{"formula": "orthorhombic Ag1 Cu1 K2 O4", "sg": "#38", "xc": "r2SCAN+rVV10", "shear modulus [GPa]": 18, "Young's modulus [GPa]": 46}
{"formula": "hexagonal nickel monosulfide", "xc": "r2SCAN meta-GGA", "shear modulus [GPa]": 51, "Young's modulus [GPa]": 133}
{"formula": "trigonal Li2 N2 Ti1", "sg": "#164", "xc": "r2SCAN meta-GGA", "shear modulus [GPa]": 126.8, "Young's modulus [GPa]": 290}
{"formula": "orthorhombic Eu1 Mg1", "sg": "#63", "xc": "DFT (PBE)", "shear modulus [GPa]": 13, "Young's modulus [GPa]": 33}